crystal	space group	case	method	result	experimental value
Hf4Zr2CoBi2	Amm2, No. 38	-	PBEsol	cell volume per atom 21.0 Å³/atom	-
TiFeCoIn	F-43m	on the lattice of TiFeCoAl	AM05	magnetization M 0.00 Bohr magnetons per atom	-
CaPd4O8	R-3m, No. 166	-	r2SCAN	cell volume per atom 14.1 Å³/atom	-
AgGaS2	P3m1, No. 156	+3% axial strain along [11-20] at fixed cross-section	PET-OMat-S (machine-learned potential)	strain energy -0.352 meV atom⁻¹; applied uniaxial stress (σ > 0 for tension) 0.737 GPa	-
ScTa5	Cm	at 1 GPa	OFR2	density of states within about 0.2 eV of the Fermi energy 1.027 states/eV per atom	-
C14H20MnN2S10	P-1	-	rVV10	lowest ω_opt(Γ) (< 0 if imaginary) 43.49 cm⁻¹	-
ZrTiVN3	P-3m1, No. 164	ordered P-3m1 structure with 0% unlike-atom pairs	PBEsol	cell volume per atom 9.9 Å³/atom	-
ε-MoO3	-	ε_biax = -1% in the (001) plane	r²SCAN+rVV10	strong-absorption onset (α = 10 μm⁻¹) 3.354 eV; reflectance (589 nm) 20.71 %; index of refraction at 589 nm 2.670; k (589 nm) 0.000; index of refraction at 193 nm 1.610; k (193 nm) 1.355	unstrained MoO3 (Pnma): refractive index = 2.3